| Crystal | Case | Functional | Remark | 1σ dispersion of the initial-state O 1s binding energy shift among 8 sites, averaged per site over O within 4 Å of the defect excluding hydroxyls, relative to the same atoms without the defect [eV] |
|---|---|---|---|---|
| a-InGaZnO (In:Ga:Zn = 2:3:1) | O vacancy holding two H (charge +2) | r²SCAN | not checked against measurements; a learned potential made the glass; with the core hole its sign may differ; some sites include a lasting rearrangement of the glass | 0.08 |